Computed values

We ran HSE06+D3(BJ) on interstitial H near the interface of amorphous Al2O3 on monolayer MoS2 (0.4 Å into the monolayer MoS2 from interface 1, bonded to 1 O at charge +1, bonded to 1 S at charge -1) (remark: one site in one model; this method missed its lab check) and found that its Fermi-contact term A$_{iso}$ for Mo-95, atom of highest spin density, q = 0 is 43.3 MHz.
We ran G0W0@ωB97X-D3(BJ)//ωB97X-D3(BJ) on gaseous AsCl2(NHMe) (name: dichloro(methylamino)arsine) and found that its binding energy of occupied level 1, counted from the highest, with levels of like energy grouped is 10.1 eV, its binding energy of occupied level 2, counted from the highest, with levels of like energy grouped is 10.4 eV, its binding energy of occupied level 3, counted from the highest, with levels of like energy grouped is 11.2 eV, its binding energy of occupied level 4, counted from the highest, with levels of like energy grouped is 11.7 eV, its binding energy of occupied level 5, counted from the highest, with levels of like energy grouped is 12.0 eV and its binding energy of occupied level 6, counted from the highest, with levels of like energy grouped is 12.8 eV.
When the reaction HfH(NH2)(Cp)* → HfH(Cp)* + NH2* on Hf/N-terminated HfN(100) is calculated with rev-vdW-DF2 (remark: this method puts whole depositions too far uphill), the ΔE$_{rxn}$ (species adsorbed separately) is 0.96 eV.
We ran PBEsol on rescaled r²SCAN geometries on a free-standing 2 nm diameter [111] nanowire of IrAl (Pm-3m) (122 atoms per repeat, as Al61Ir61) and found that its g(E$_F$), electronic density of states per atom at the Fermi level is 0.257 states/(eV atom).
When one impact of a neutral 50 eV Ar atom on clean Si(100)-p(2×2) asymmetric-dimer surface after addition of 10.2 Cl/nm² (impinging along the normal, 0.1 Å off the middle of the widest gap between top atoms, lateral distances 0.29 Å to Cl sitting 1.1 Å below the top and 0.60 Å to Si sitting 3.0 Å below the top, 0 K slab) is calculated with r²SCAN molecular dynamics (remark: not checked against measurements; the slab is thin for this impact; one trajectory, not a mean), the exit energy of the reflected Ar is 0.27 eV, the retained energy fraction of reflected Ar is 0.5 %, the exit angle of the scattered Ar from the surface normal is 21 degrees and the angular deflection of the scattered argon from its initial direction is 159 degrees.
When the close-packed step edges (alternating A/B) on the (0001) face of Co (P6$_3$/mmc, No. 194) (single-layer height, without reconstruction) is calculated with PBEsol (remark: the same calculation in r2SCAN+rVV10 missed its lab check), the line energy of an isolated step (extrapolated from terraces 4.3 to 10.6 Å wide) is 194.3 meV/Å.
When the band of the Hf-N stretch of N bonded to two C, Hf and Ir (mixed with the skeletal bend at N bonded to two C, Hf and Ir; one mode per cell) at the reacting site after the step Hf(NMe2)4 → Hf(NMe2)3* + NMe2* on bare Ir(111) (1.0 nm² cell) is calculated with rev-vdW-DF2 (remark: the product may have lower forms), the average bond length for the stretching mode is 2.136 Å.
We ran TASK on H_i at the SiO$_2$/GaN interface for both polarities of GaN (4.8 Å inside GaN from interface 2, where its N face (000-1) meets SiO$_2$, charge +1 geometry bonded to 1 N, charge -1 geometry bonded to 3 Ga) (remark: one site in one model; the same calculation in HSE06 missed its lab check) and found that its U_eff = E(q+1) + E(q−1) − 2E(q) at q = 0 is -2.01 eV.
We ran PBEsol ΔSCF on r²SCAN geometries on Mg on In's site next to P on In's site in zinc-blende InP (F-43m) (charge +1, atom: Mg with 4 P at 2.48 to 2.63 Å, part of the defect) (remark: such values missed their lab check, which had only other elements; one k-point can split like atoms by about 0.3 eV; the frozen core may make Mg's shifts 10 to 20% too large) and found that its Mg 2p XPS chemical shift vs. Mg on the In site (q = -1) is 0.65 eV.
When the gas-phase abstraction Al(CH3)2Cl + GeH3 → Al(CH3)2 + GeH3Cl is calculated with PBE0-D3(BJ)//ωB97X-D3(BJ), the heat of reaction ΔH at 298 K is 97.9 kJ/mol.
We ran rev-vdW-DF2 on the H-elimination step cyclo[CCH$_2$CH$_2$CHCHCH$_2$CH$_2$CH]* → cyclo[CCH$_2$CH$_2$CHCHCH$_2$CHCH]* + H* on an Rh(100) slab and found that its TS C···H distance (bond cleavage) is 1.37 Å, its magnitude of the TS imaginary frequency with the slab atoms held fixed is 492 cm^-1, its net adsorbate charge at the transition state from Bader analysis is -0.31 e and its ZPVE correction to the forward barrier height is -0.11 eV.
We ran HSE06 on r²SCAN geometries on Si$_3$Ge (P-4m2) with a substitutional V concentration of 7.5×10²⁰/cm³ (6.25% of Ge lattice sites) (ordered alloy phase, periodic dopants in the neutral charge state, undoped r2SCAN lattice vectors, spin-orbit effects omitted) (remark: not checked against measurements) and found that its dopant-induced VB edge shift (host-core reference) is -0.173 eV, its unfolded weight at the valence band edge E$_v$ is 79 %, its V character at the top of the valence band is 9.8 % and its valence-band-edge spin splitting ΔE$_v$ (minority − majority) is 0.139 eV.
We ran r²SCAN+rVV10 on (0001)-oriented wurtzite-type Al$_{0.86}$Sc$_{0.14}$N between Co(0001) electrodes at zero bias (film thickness 8 cation layers, ordered zigzag chains of the minor cation, hcp Co constrained to the film's in-plane lattice, abrupt junctions, one domain) (remark: not checked against measurements) and found that its mean out-of-plane polar shift between the cation and anion sublattices in the bulk is 0.56 Å.
We ran rev-vdW-DF2//r²SCAN+rVV10 on the reaction Ga(C2H5)3* → Ga vacancy + Ga(C2H5)3(g) at a top Ga atom (originally bonded to 5 F) on GaF$_3$(01-12) at its fivefold site (2.01 nm² surface cell) (remark: not checked against measurements; a state may be metastable) and found that its etch product desorption energy is 2.09 eV.
When a C atom (bonded to H, O and 2 C; one of 4 alike) of intact adsorbed Hf(OiPr)4 on a-SiO$_2$ with OH coverage of 4.1 nm⁻² (adsorbed at a surface density of 0.34 × 10¹⁴ per cm²) is calculated with PBEsol ΔSCF on r²SCAN+rVV10 geometries (remark: its lab check passed, but had no case like this; one small patch, and a learned potential made the glass; the surface is metastable, as it has a lower form; at best metastable, as a reacted form is lower), the C 1s binding energy (referenced to the vacuum level of the adsorbate-free surface, calibrated to one measured line) is 291.57 eV.
When an O atom (bonded to 2 In and 2 Ga at 1.91 to 2.36 Å) in amorphous In-Ga oxide (In:Ga = 1:5) (defect-free, quenched sample 4) is calculated with r²SCAN with semicore states (remark: such values missed their lab check; a learned potential made the glass; the sign means little, as η is near 1), the ¹⁷O quadrupole coupling constant (C_Q) is -1.62 MHz.
When S on N's site next to Zn on Al's site in wurtzite AlN (P63mc) (in its lowest form at each charge) is calculated with r²SCAN (remark: not checked against measurements), the (+/0) donor level above the valence band is 0.06 eV, the pressure coefficient of the energy separation from the VBM up to the (+1/0) level is 0 meV/GPa and the d[E$_C$ − ε(+1/0)]/dP is 42 meV/GPa.
When a gallium-on-arsenic antisite defect paired with boron substituting for gallium in GaAs (charge +1, spin 1/2, about Cs symmetry, nucleus: Ga with 4 As at 2.45 to 2.47 Å, 6.24 Å from the atom with the most spin, mean of 2 alike) is calculated with HSE06 (remark: probably depends on the cell's size; the isotropic part lacks core polarization), the principal value of A(⁶⁹Ga) closest to zero is 7.79 MHz, the middle principal value of A(⁶⁹Ga) by magnitude is 8.59 MHz and the largest-magnitude principal value of the ⁶⁹Ga hyperfine tensor is 27.3 MHz.
When antipolar Pbca-HfO$_2$ with 3.12% of the host cations replaced by strontium and 1.56% of the oxygen sites left vacant to compensate (film constrained in plane to the (001) net of the polar phase, biaxially strained by +2%, own lowest-energy orientation, alloy modeled by one Hf$_{31}$SrO$_{63}$ SQS) is calculated with r²SCAN+rVV10 (remark: not checked against measurements), the calculated bandgap (counting any defect levels) is 4.7 eV.
When vacancy-assisted calcium migration in Al$_3$Ni$_2$ (P-3m1, No. 164) (substitutional on the Al site, paired with V_Al) is calculated with RPBE on r²SCAN geometries (remark: the same calculation in r2SCAN missed its lab check), the activation energy of diffusion at a fixed vacancy concentration is 0.51 eV.
We ran RPBE on r²SCAN geometries on Co replacing Zr at the metal-centered coherent twin boundary (cations on the twin plane), (111), in ZrN (Fm-3m, No. 225) (remark: not checked against measurements; the reference site may not be converged) and found that its segregation energy at the site closest to the fault plane (negative = bound) is 0.142 eV and its ΔE$_{seg}$ (most favorable site near the fault, negative = segregation favored) is 0.032 eV.
When an oxygen divacancy in ordered Hf$_{0.5}$Zr$_{0.5}$O$_2$ (Pc, No. 7) (on the O site with 2 Hf + 2 Zr neighbours at a mean 2.19 Å and the O site with 2 Hf + 2 Zr neighbours at a mean 2.19 Å, net spin 0 μB at charge 0 and 1 μB at charge -1, metastable configuration at charge 0) is calculated with HISS (remark: one charge is never the lowest (negative U); such values missed their lab check), the energy released on relaxing charge state 0 from the equilibrium geometry of charge state -1 to its own is 0.77 eV, the electron–phonon coupling strength (Huang–Rhys factor) in charge state 0, from the geometry of charge state -1 is 18, the energy of the effective phonon mode at charge 0, 1D configuration coordinate for the 0/-1 transition is 32 meV, the energy released on relaxing charge state -1 from the equilibrium geometry of charge state 0 to its own is 0.73 eV, the electron–phonon coupling strength (Huang–Rhys factor) in charge state -1, from the geometry of charge state 0 is 18 and the energy of the effective phonon mode at charge -1, 1D configuration coordinate for the 0/-1 transition is 31 meV.
We ran harmonic transition-state theory on RPBE//rev-vdW-DF2 on the elementary step H$_2$O* → OH* + H* on the Si-precovered (15.8 per nm²) Si-terminated PtSi(011) surface, axes b < a < c (surface cell area 1.58 nm²) (remark: the surface itself rearranges; the layer rearranges into a lower form than its reference; an adsorbed state may be short-lived; the search may have missed a lower arrangement of the layer) and found that its 300 °C reverse rate constant per site at unit coverages, log10(k/s⁻¹) is -2.4.
We ran PBEsol on HSE06 geometries on lanthanum substituting for hafnium in HfSiO$_4$ (I4$_1$/amd, No. 141) (charge +1, spin 1, about C1 symmetry, nucleus: O with 1 Si at 1.60 Å, 1 Hf at 2.12 Å and 1 La at 2.44 Å, 2.42 Å from the atom with the most spin) (remark: the defect's images may have set the spin's place) and found that its isotropic hyperfine parameter a for ¹⁷O is -1.37 MHz, its ¹⁷O anisotropic HFCC A$_{aniso}$ (A∥ = A$_{iso}$ + 2A_aniso) is -8.63 MHz, its C$_Q$(¹⁷O) is 3.46 MHz and its Voronoi spin population of the atom is 0.104 electrons.